indium aluminum oxide (InAlO3) [No. 74] was studied in PBEsol, where its effective mass of electrons equals 0.28 m_e.
A 2D form of Hf2SnS3Se3 (biaxially strained in plane by +3%) was studied in PBE, where its effective mass of electrons equals 0.43 m_e.
yttrium scandium indium nitride (YSc2In2N5) [No. 38] was studied in SCAN, where its effective mass of electrons equals 0.34 m_e.
Within r2SCAN, perovskite thallium manganese fluoride is found to have an effective mass of electrons of 0.48 m_e.